Calculated properties

r2SCAN meta-GGA predicts that Cr8P5 (Amm2) has a worst-axis ρ0λ of 112 ×10⁻¹⁶ Ω m². r2SCAN meta-GGA predicts that InGaS2 (I4/mcm) has a heat of formation of -0.65 eV atom⁻¹. r2SCAN+rVV10 gives Ba8RhP3I4 (R-3m) an electron occupation of the 5p subshell per barium atom of 6.0, a centre of gravity of the occupied Ba 5p states with respect to the top of the valence band of -12.76 eV, an electron occupation of the 4d subshell per rhodium atom of 9.2, a centre of gravity of the occupied Rh 4d states with respect to the top of the valence band of -0.41 eV, an electron occupation of the 3p subshell per phosphorus atom of 5.0 and a centre of gravity of the occupied P 3p states with respect to the top of the valence band of -0.38 eV. r2SCAN with spin–orbit coupling predicts that Li2Pd3O4 (Immm) has a r2SCAN band gap with spin-orbit coupling of 0.58 eV. r2SCAN meta-GGA gives YCoSn (Pnma) an electron occupation of the 5p subshell per tin atom of 3.2 and an occupied Sn 5p band center relative to the Fermi level of -2.72 eV. r2SCAN meta-GGA gives PrCu2Sn2 (P4/nmm) a density of states at the Fermi level with spin-orbit coupling of 0.33 per eV per atom. r2SCAN meta-GGA predicts that BaSrAgIn (Amm2) has an interband contribution to ε2 at 0.5 eV of 50, an interband contribution to ε2 at 0.75 eV of 31, an interband contribution to ε2 at 1 eV of 23, an interband contribution to ε2 at 1.25 eV of 17, an interband contribution to ε2 at 1.5 eV of 16 and an interband contribution to ε2 at 2 eV of 9.5. r2SCAN shifted to the HSE06 gap gives Sr5Zr3F22 (P21212) an absorption threshold for vertical transitions at α = 1 μm⁻¹ of 8.09 eV, a calculated optical absorption onset relative to Eg of 0.26 eV, an absorption threshold for vertical transitions at α = 10 μm⁻¹ of 9.24 eV, an α at 589 nm (direct transitions only) of 0.00 per μm and an ideal solar conversion efficiency of a 0.5 micron thick PV cell without phonon-assisted absorption of 0.0 %. r2SCAN+rVV10 shifted to the HSE06 gap gives Sn2P2S6 (R-3) a refractive index for 589 nm light polarised normal to the c axis of 3.37 and a refractive index for 589 nm light polarised parallel to the c-axis of 2.75. Experiment gives Sn2P2S6 (Pc) a refractive index of 2.8 (single crystal, at 1313 nm). r2SCAN meta-GGA gives HfMnFeAl (F-43m) a density of states at the Fermi level with spin-orbit coupling of 0.31 per eV per atom and a cohesive energy with SOC of 4.59 eV atom⁻¹. r2SCAN meta-GGA gives Rh4PdPt2 (R-3m) a mean net atomic charge of Rh from Bader analysis of 0.08 e, a mean net atomic charge of Pd from Bader analysis of -0.03 e and a mean net atomic charge of Pt from Bader analysis of -0.15 e. r2SCAN with spin–orbit coupling predicts that Rb2Tl4O7 (P-31m) has a valence-band spin splitting of 0.00 meV, a coefficient α of the SOC-induced valence-band spin splitting of 0.00 eV Å, a CB spin splitting of 0.00 meV and a linear spin-splitting coefficient of the conduction band of 0.00 eV Å.